Computed values

Within HSE06 on r²SCAN geometries, an O atom (bonded to 1 In and 2 Ga; 3.96 Å from the defect) at an O vacancy (charge +2; the missing O was bonded to 1 In, 1 Ga and 1 Zn; nearest metals Zn at 2.0 Å, In at 2.3 Å, Ga at 2.9 Å, Zn at 3.2 Å and Ga at 3.3 Å) in low-density a-InGaZnO<sub>4</sub> model with ρ = 4.75 g·cm⁻³ (remark: such values missed their lab check; a learned potential made the glass) is found to have a ¹⁷O quadrupole coupling constant (C_Q) of 3.87 MHz.